| Crystal | Space group | Functional | Result |
|---|---|---|---|
| NaLa(SO$_{4}$)$_{2}$·H$_{2}$O | P3$_{1}$21 | DFT-r2SCAN | minimum H–O interatomic distance 0.97 angstrom; minimum S–O interatomic distance 1.47 angstrom; minimum Na–O interatomic distance 2.46 angstrom; minimum La–O interatomic distance 2.51 angstrom |
| SrAu2Si | Cmcm | DFT-r2SCAN | minimum Au–Si interatomic distance 2.48 angstrom; minimum Sr–Si interatomic distance 3.20 angstrom |